Simulation summary

formula, system, theory, remark, result
Co(CH3N(CH3)CH2CHN(CH3)CH3)Cl2* on Co(0001), -, rev-vdW-DF2, "some starts fell apart, so it may be short-lived", q_ads (Bader) -0.68 e; ΔΦ (after minus before adsorption) at one adsorbate per 1.33 nm² -1.32 eV; highest adsorbate normal-mode frequency (harmonic approximation) 3088 cm-1
Ta(NtBu)(NEt2)3 adsorbed on a free monolayer of h-BN, "coverage 0.74 per nm², intact", r²SCAN+rVV10, -, adsorbate net charge from Bader analysis -0.01 e; adsorbate-induced shift of the vacuum level -0.11 eV